Computed values

Task: estimate the PBEsol result for the (11-20) facet of Ti2PtNiGe2 (titanium platinum nickel germanide) (space group R3m) (t_film = 8.1 Å).
Answer: specific surface energy 2.23 J/m^2